Computed values

r2SCAN+U+rVV10 predicts that monoclinic RbNaFeBr4 (P21, #4) has a mean atomic spin moment of iron including its induced spin density of 4 Bohr magnetons.

r2SCAN+rVV10 predicts that RhS2O6F2 (P-1) has a mean atomic spin moment of rhodium including its induced spin density of 1 Bohr magnetons.

r2SCAN+rVV10 gives monoclinic Mn2TeS6 (C2/m, #12) a mean atomic spin moment of manganese including its induced spin density of 3 Bohr magnetons.

r2SCAN+U gives monoclinic VP2O7 (P21, #4) a mean atomic spin moment of vanadium including its induced spin density of 1 Bohr magnetons.

r2SCAN+U+rVV10 predicts that trigonal VBr2 (P-3m1, #164) has a mean atomic spin moment of vanadium including its induced spin density of 3 Bohr magnetons.

r2SCAN+U predicts that MnGa2MoO6 (C2/c) has a mean atomic spin moment of manganese including its induced spin density of 5 Bohr magnetons and a mean atomic spin moment of molybdenum including its induced spin density of 2 Bohr magnetons.

r²SCAN gives tetragonal Sr2CoSbO6 (I4/mmm, #139) a mean atomic spin moment of cobalt including its induced spin density of 3.88 Bohr magnetons.

r2SCAN+rVV10 gives cubic Fr2ReCl6 (Fm-3m, #225) a mean atomic spin moment of rhenium including its induced spin density of 3 Bohr magnetons.

r2SCAN+U gives BaCrV2O8 (P-3m1) a mean atomic spin moment of chromium including its induced spin density of 2 Bohr magnetons.

r²SCAN gives tetragonal Na2CaGdF8 (I-4m2, #119) a mean atomic spin moment of gadolinium including its induced spin density of 6 Bohr magnetons.

r²SCAN predicts that orthorhombic Mg11Mn2O13 (Immm, #71) has a mean atomic spin moment of manganese including its induced spin density of 4.93 Bohr magnetons.

r2SCAN+U predicts that Sc2V2O7 (C2/m) has a mean atomic spin moment of vanadium including its induced spin density of 1 Bohr magnetons.

r²SCAN predicts that tetragonal CoPaO4 (P4/nbm, #125) has a mean atomic spin moment of cobalt including its induced spin density of 3.89 Bohr magnetons.

r²SCAN gives tetragonal ZnMnRuO6 (P42nm, #102) a mean atomic spin moment of manganese including its induced spin density of 2.75 Bohr magnetons and a mean atomic spin moment of ruthenium including its induced spin density of 1.57 Bohr magnetons.

r2SCAN+U+rVV10 predicts that monoclinic Co(SO4)2 (C2/m, #12) has a mean atomic spin moment of cobalt including its induced spin density of 1 Bohr magnetons.

r2SCAN+U predicts that orthorhombic Ba2CrO4 (Pnma, #62) has a mean atomic spin moment of chromium including its induced spin density of 2 Bohr magnetons.

r²SCAN predicts that SrCrN2 (P21/c) has a mean atomic spin moment of chromium including its induced spin density of 1.26 Bohr magnetons.

r2SCAN+U+rVV10 predicts that monoclinic K2VBr6 (C2/m, #12) has a mean atomic spin moment of vanadium including its induced spin density of 1 Bohr magnetons.

r2SCAN+U predicts that monoclinic NaMnF4 (P21/c, #14) has a mean atomic spin moment of manganese including its induced spin density of 4 Bohr magnetons.

r²SCAN predicts that cubic LuNi4Au (F-43m, #216) has a mean atomic spin moment of nickel including its induced spin density of 0.32 Bohr magnetons.

r²SCAN gives CaGdAlO4 (I4mm) a mean atomic spin moment of gadolinium including its induced spin density of 7 Bohr magnetons.

r2SCAN+rVV10 predicts that tetragonal Rb4FeS4 (P42/nmc, #137) has a mean atomic spin moment of iron including its induced spin density of 4 Bohr magnetons.

r²SCAN gives orthorhombic Y2BiFeO7 (Imma, #74) a mean atomic spin moment of iron including its induced spin density of 4.84 Bohr magnetons.

r²SCAN predicts that tetragonal Fe2NbIn (P4/mmm, #123) has a mean atomic spin moment of iron including its induced spin density of 1.98 Bohr magnetons.

r²SCAN predicts that rhombohedral Rb2BaCr3F12 (R-3m, #166) has a mean atomic spin moment of chromium including its induced spin density of 3.32 Bohr magnetons.

r²SCAN gives Ta5Cr (C2/m) a mean atomic spin moment of chromium including its induced spin density of 0.41 Bohr magnetons.

r²SCAN predicts that orthorhombic AlCrO4 (Cmmm, #65) has a mean atomic spin moment of chromium including its induced spin density of 1 Bohr magnetons.

r²SCAN gives tetragonal V2Mn (I4/mmm, #139) (remark: With all its spins parallel, the crystal lies 1.8 meV per spin above this order in r2SCAN, which is far less than in the model. So its spins don't follow the model, and none of these values can be relied on) a mean atomic spin moment of vanadium including its induced spin density of 0.84 Bohr magnetons and a mean atomic spin moment of manganese including its induced spin density of 1.12 Bohr magnetons.

r2SCAN+rVV10 gives cubic Tl2TcBr6 (Fm-3m, #225) a mean atomic spin moment of technetium including its induced spin density of 3 Bohr magnetons.

r²SCAN predicts that tetragonal Sr2Bi2Ti2OF2 (I4/mmm, #139) (remark: With all its spins parallel, the crystal lies 34 meV per spin above this order in r2SCAN, which is far more than in the model. So its spins don't follow the model, and none of these values can be relied on) has a mean atomic spin moment of titanium including its induced spin density of 0.69 Bohr magnetons.

r²SCAN gives rhombohedral Zr2V3Mn (R-3m, #166) a mean atomic spin moment of vanadium including its induced spin density of 1.12 Bohr magnetons and a mean atomic spin moment of manganese including its induced spin density of 1.63 Bohr magnetons.

r2SCAN+U gives trigonal Ba3Fe2HfO8 (P-3m1, #164) a mean atomic spin moment of iron including its induced spin density of 5 Bohr magnetons.